HSE06-D3(BJ)//r²SCAN+rVV10 with a CCSD(T) cluster correction predicts that the etch step (*Si)GeBr3 + H(g) → *Si• + GeHBr3(g) (H• breaking the last Ge-Si back bond, from the Ge side) on Si(111) with a full layer of H, one on each top Si atom (1.15 nm² cell) (remark: this method missed its lab check on barriers; its electronic state is in doubt; semilocal DFT tends to lower or remove radicals' barriers) has a backward barrier from the adsorbed product state of 1.24 eV. DFT-HSE06 gives a Si dangling bond (backed by three Si) near the interface of SiO2 on Si(001) (model 3) (0.8 Å into the Si from interface 2, total charge 0, reaction: Si• + H2O → Si-OH + H) (remark: one path at one site in one model; the bonds that change differ from those named; the released atom ends up bonded, not free; the products have a lower arrangement; not checked against measurements) a reverse reaction barrier of 0.91 eV. DFT-HSE06 gives a near-interface In dangling bond back-bonded to two As and two O atoms at Al2O3 on In-terminated InAs(001) (1.0 Å into the InAs from interface 1, the upper cation-terminated (001) face of InAs against Al2O3, total charge 0, reaction: In• + NH3 → In-NH2 + H) (remark: one path at one site in one model; the released atom ends up bonded, not free; an end point may not be fully relaxed; may include a change elsewhere in the stack; not checked against measurements) a reverse reaction barrier of 1.00 eV. r²SCAN+rVV10 gives the reaction SiCl4 → SiCl3* + Cl* (dissociative adsorption) on unpassivated Co(0001) surface (0.84 nm² cell) (remark: this method missed its lab check on barriers; other bonds change too) an activation energy of the reverse reaction of 2.16 eV. DFT-r2SCAN predicts that an O vacancy near the interface of SiO2 on relaxed Si0.5Ge0.5(001) (0.1 Å into the Si0.5Ge0.5 from interface 1, total charge 0, reaction: Si-Si + H2 → Si-H + H-Si) (remark: one path at one site in one model; not checked against measurements) has a reverse reaction barrier of 1.73 eV. RPBE//r²SCAN+rVV10 predicts that the ligand transfer Cl* + HBr → Br* + HCl, which hands Br to a top Hf atom (originally bonded to 4 O and 3 Cl) on chlorinated (-111)-oriented slab of monoclinic HfO2 with 9.2 × 10¹⁴ chlorine atoms per cm² (1.31 nm² cell) (remark: r2SCAN+rVV10 missed its lab check on barriers; a far lower form of the product probably exists; a lower path may exist; includes the strain of a crowded layer) has a backward barrier from the adsorbed product state of 1.48 eV. HSE06-D3(BJ)//r²SCAN+rVV10 gives the reaction O-H* + ZrCp(NMe2)3 → O-Zr(C5H5)(NMe2)2* + HNMe2 (first ligand exchange) on chlorinated α-Al2O3(0001) with surface densities of 5.1 nm⁻² terminal Cl and 5.1 nm⁻² bridging OH (1.37 nm² cell) (remark: r2SCAN+rVV10 missed its lab check on barriers; a higher saddle may lie on the way; a lower path may exist; the saddle covers only a later part of the step; the saddle covers only part of the step) a barrier for the back reaction out of an intermediate of 2.88 eV. r²SCAN+rVV10 gives the reaction GaCl2* → GaCl* + Cl* (decomposition of an adsorbed fragment; the group's Cl moves to a surface Ge atom that is two bonds from its site, and its Ga atom bonds to a surface Si atom that is two bonds from its site) at the two atoms of one dimer (Si-GaCl2 and Si-Cl) on otherwise clean Si0.5Ge0.5(001)-(2×1) coherently strained to Si (−2.0% strain) (2.36 nm² cell) (remark: this method missed its lab check on barriers; may be too high, as neighbouring dimers tilt alike at a saddle; one random arrangement of the alloy; other bonds change too; the saddle may be that of another motion; the surface rearranged as it relaxed) an activation energy of the reverse reaction of 0.80 eV.